Computed values

Formula & Case & Functional & Remark & Result \\
\hline
wurtzite GaN co-doped with Li (2.08% of cation sites) and Zr (4.17% of cation sites) & zero external stress, random alloy modelled by one Ga₄₅Zr₂LiN₄₈ SQS & HSE06 & this method missed its lab check & theoretical energy gap (counting any defect levels) 2.79 eV \\
polar orthorhombic (Pca21) Hf₀.₅Zr₀.₅O₂ with Ge on 6.25% of the cation sites & (001)-oriented film at +2% epitaxial strain, biaxial, one Hf₁₅Zr₁₅Ge₂O₆₄ special quasirandom structure, uniform switching in which polar layers become spacers and vice versa & HSE06 on r2SCAN+rVV10 geometries & - & theoretical energy gap (at the transition state) 5.63 eV \\
Ca-doped polar orthorhombic HfO₂ (Pca2₁) with Ca on 3.12% of cation sites and charge-compensating vacancies on 1.56% of O sites & (001) film, -1% biaxial strain, Hf₃₁CaO₆₃ SQS cell, homogeneous polarization switching via the tetragonal phase & HSE06 on r2SCAN+rVV10 geometries & - & theoretical energy gap (at the transition state) 5.74 eV \\
Pca2₁ ZrO₂ with an uncompensated oxygen-vacancy concentration of 3.12% of the O sublattice & supercell of Zr₃₂O₆₂, σij = 0 for all components & HSE06 on r2SCAN+rVV10 geometries & not checked against measurements & theoretical energy gap (counting any defect levels) 2.22 eV \\
tetragonal (P42/nmc) ZrO2 with Al on 6.25% of the cation sites and compensating vacancies on 1.56% of the O sites & clamped to the polar phase's (111) plane at -3% biaxial strain, in its own lowest orientation, one quasi-random Zr30Al2O63 cell & HSE06 on r2SCAN+rVV10 geometries & not checked against measurements & theoretical energy gap (counting any defect levels) 5.40 eV \\
Ca-doped polar orthorhombic Hf₀.₅Zr₀.₅O₂ (Pca2₁) with Ca on 3.12% of cation sites and charge-compensating vacancies on 1.56% of O sites & zero external stress, random alloy modelled by one Zr₁₆Hf₁₅CaO₆₃ SQS & r2SCAN & not checked against measurements & theoretical energy gap (counting any defect levels) 4.03 eV \\
La,Ta co-doped antipolar orthorhombic Pbca Hf₀.₅Zr₀.₅O₂ with 3.12% La and 3.12% Ta on the cation sites & zero external stress, random alloy modelled by one Hf₁₅Zr₁₅LaTaO₆₄ SQS & PBEsol & not checked against measurements & theoretical energy gap (counting any defect levels) 3.64 eV \\
P21/c monoclinic phase of HfO₂ with Dy dopants at 12.5% of cation sites and charge-neutralizing O vacancies at 3.12% of sites & zero external stress, random alloy modelled by one Hf₂₈Dy₄O₆₂ SQS & PBEsol & not checked against measurements; 4f levels left out & theoretical energy gap (counting any defect levels) 3.70 eV \\
P21/c monoclinic phase of HfO₂ with La dopants at 12.5% of cation sites and charge-neutralizing O vacancies at 3.12% of sites & coherent with the (001) plane of the polar phase at 0% biaxial strain, in its own most stable orientation, one SQS supercell (Hf₂₈La₄O₆₂) & r2SCAN+rVV10 & not checked against measurements & theoretical energy gap (counting any defect levels) 4.20 eV \\
P21/c monoclinic phase of ZrO₂ with Bi dopants at 6.25% of cation sites and charge-neutralizing O vacancies at 1.56% of sites & zero external stress, random alloy modelled by one Zr₃₀Bi₂O₆₃ SQS & HSE06 on r2SCAN+rVV10 geometries & not checked against measurements & theoretical energy gap (counting any defect levels) 3.54 eV \\
nonpolar orthorhombic Pbcn polymorph of HfO₂ at an Sr cation fraction of 3.12% and a compensating O-vacancy site fraction of 1.56% & coherent with the (001) plane of the polar phase at -1% biaxial strain, in its own most stable orientation, one SQS supercell (Hf₃₁SrO₆₃) & HSE06 on r2SCAN+rVV10 geometries & not checked against measurements & theoretical energy gap (counting any defect levels) 5.38 eV \\
perovskite-structured BaTiO₃ & P4mm film, (001) orientation, epitaxially clamped to SrVO₃ & DD-PBE0 on r2SCAN+rVV10 geometries & not checked against measurements & theoretical energy gap 3.55 eV \\
wurtzite GaN with Mg on 8.33% of the cation sites and Si on 8.33% of the cation sites & (0001) film at 0% biaxial strain, one quasi-random Ga40Mg4Si4N48 cell & r2SCAN+rVV10 & the same calculation in HSE06 missed its lab check & theoretical energy gap (counting any defect levels) 2.25 eV \\
wurtzite GaN co-doped with Be (16.7% of cation sites) and Si (16.7% of cation sites) & zero external stress, random alloy modelled by one Ga₃₂Be₈Si₈N₄₈ SQS & LDA & the same calculation in HSE06 missed its lab check & theoretical energy gap (counting any defect levels) 2.39 eV \\
non-polar orthorhombic (Pbcn) HfO2 with Ce on 12.5% of the cation sites, with the dopants clustered on neighbouring sites & supercell of Hf₂₈Ce₄O₆₄, σij = 0 for all components & r2SCAN+rVV10 & not checked against measurements & theoretical energy gap (counting any defect levels) 2.40 eV \\
wurtzite-type AlN with lanthanum substituted on 8.33% of the cation sites & (0001) film, biaxial strain ε = +1%, one quasi-random cation arrangement in an Al₄₄La₄N₄₈ cell & r2SCAN+rVV10 & the same calculation in HSE06 missed its lab check & theoretical energy gap (counting any defect levels) 3.37 eV \\